DFT-r2SCAN gives Si3Ge (P-4m2) doped with 2.5×10²⁰ cm⁻³ phosphorus (0.694% of the Si sites) (ordered alloy, periodic array of neutral dopants, site beside 4 Si, at the undoped r2SCAN lattice, site symmetry -42m, no spin-orbit coupling) (remark: not checked against measurements; another form is close in energy, and other methods may prefer it) an Ω_cell × rms electron–dopant matrix element M_kk′ for k and k′ 0.38 Å⁻¹ apart at 0.18 eV from the band edge of 14 eV Å³.

TASK on r²SCAN geometries predicts that GaAs (F-43m) with Te replacing 3.12% of the As atoms (6.9×10²⁰ cm⁻³) (without spin-orbit coupling, periodic arrangement of neutral dopant atoms, undoped bulk r2SCAN cell dimensions) (remark: not checked against measurements) has an Ω_cell × rms electron–dopant matrix element M_kk′ for k and k′ 0.96 Å⁻¹ apart at 0.42 eV from the band edge of 33 eV Å³.

LAK on r²SCAN geometries gives Si-substituted ZnO (P63mc, Zn-site dopant fraction 2.78%, dopant concentration 1.2×10²¹ cm⁻³) (without spin-orbit coupling, periodic arrangement of neutral dopant atoms, undoped bulk r2SCAN cell dimensions) (remark: not checked against measurements) an Ω_cell × rms electron–dopant matrix element M_kk′ for k and k′ 0.60 Å⁻¹ apart at 1.05 eV from the band edge of 35 eV Å³.

DFT-r2SCAN predicts that Si (Fd-3m) with Te on 3.12% of the Si sites (1.5×10²¹ cm⁻³) (periodic array of neutral dopants, at the undoped r2SCAN lattice, no spin-orbit coupling) (remark: not checked against measurements) has an Ω_cell × rms electron–dopant matrix element M_kk′ for k and k′ 1.15 Å⁻¹ apart at 0.13 eV from the band edge of 74 eV Å³.

TASK on r²SCAN geometries gives R3m-structured InGaZnO4 with 7.7×10²⁰ H atoms per cubic centimeter in place of 1.56% of its O atoms (crystal with Ga and Zn in separate layers, periodic array of neutral dopants, site beside 1 Ga and 3 Zn, at the undoped r2SCAN lattice, no spin-orbit coupling) (remark: not checked against measurements) an Ω_cell × rms electron–dopant matrix element M_kk′ for k and k′ 0.60 Å⁻¹ apart at 1.09 eV from the band edge of 110 eV Å³.

DFT-r2SCAN gives SiGe (F-43m) with Sb replacing 3.7% of the Ge atoms (8.7×10²⁰ cm⁻³) (chemically ordered alloy, periodic neutral impurities, r2SCAN lattice of the undoped host, spin-orbit coupling neglected) (remark: not checked against measurements) an Ω_cell × rms electron–dopant matrix element M_kk′ for k and k′ 1.07 Å⁻¹ apart at 0.12 eV from the band edge of 20 eV Å³.

LAK on r²SCAN geometries predicts that β-phase Ga2O3 (C2/m) doped on Ga sites to In/(In + Ga) = 2.5 at.% (9.5×10²⁰ In atoms/cm³) (uncharged dopants in a regular array, each next to 6 oxygen atoms, r2SCAN lattice as before doping, SOC ignored) (remark: not checked against measurements) has an Ω_cell × rms electron–dopant matrix element M_kk′ for k and k′ 0.67 Å⁻¹ apart at 1.19 eV from the band edge of 12 eV Å³.

LAK on r²SCAN geometries predicts that β-phase Ga2O3 (C2/m) doped on Ga sites to Sn/(Sn + Ga) = 1.67 at.% (6.3×10²⁰ Sn atoms/cm³) (charge-neutral periodic doping, site bonded to 6 oxygen atoms, cell fixed to the undoped r2SCAN lattice, dopant site symmetry m, no spin-orbit interaction) (remark: not checked against measurements) has an Ω_cell × rms electron–dopant matrix element M_kk′ for k and k′ 0.56 Å⁻¹ apart at 0.92 eV from the band edge of 97 eV Å³.